First-principles data

Crystal & Case & Theory & Remark & d$_{TS}$(N-H), breaking bond [Å] & Rigid-slab imaginary frequency at the first-order saddle point, given as a positive number [cm-1] & Bader charge on the adsorbate in the transition state (net) [e] & Zero-point energy correction to the forward activation energy [eV] \\
\hline
Mo(NH$_{2}$)(PF$_{3}$)$_{2}$* dissociation to Mo(NH)(PF$_{3}$)$_{2}$* and H* on the Mo/N termination of β-Mo$_{2}$N(001) & - & rev-vdW-DF2 & - & 1.33 & 1146 & -1.21 & -0.24 \\
the reaction NH3* → NH2* + H* on Ir(111) precovered with 2.5 Me-amd per nm² & 1.61 nm² cell, Me-amd: N,N'-dimethylacetamidinate & rev-vdW-DF2 & - & 1.61 & 806 & -0.16 & -0.24 \\
*Hf(NH$_{3}$)Br$_{4}$ → *Hf(NH$_{2}$)Br$_{4}$ + *H on the Hf/N-terminated HfN(100) facet & - & rev-vdW-DF2 & a much lower path may exist & 1.38 & 1464 & -0.77 & -0.16 \\
NH$_{3}$* → NH$_{2}$* + H* on Ru(10$\bar{1}$5) with 2.4 nm⁻² of preadsorbed N,N'-dimethylacetamidinate & 1.69 nm² cell, Me-amd: N,N'-dimethylacetamidinate & rev-vdW-DF2 & - & 1.57 & 1090 & -0.30 & -0.25 \\